rev-vdW-DF2 gives Na₂PtBr₄ in No. 123 a formation energy from the elements of -0.96 eV atom⁻¹.